{"formula": "C₁₀H₁₂O₈", "sg": "P1̄", "case": "at a pressure of 1 GPa", "xc": "HLE16", "remark": "doubtful", "mh* (harmonic average over directions) [mₑ]": 7.310}
{"formula": "ordered Cd₀.₅Zn₀.₅PbO₂", "sg": "Imm2", "case": "at a pressure of 7.5 GPa", "xc": "HSE06", "remark": "doubtful", "mh* (harmonic average over directions) [mₑ]": 0.868}
{"formula": "ScBiO4", "sg": "Cmmm", "case": "at 6 GPa", "xc": "LMBJ", "mh* (harmonic average over directions) [mₑ]": 2.062}
{"formula": "CaBa₂Se₂F₂", "sg": "P4̄m2", "xc": "GLLB-SC", "remark": "doubtful", "mh* (harmonic average over directions) [mₑ]": 1.272}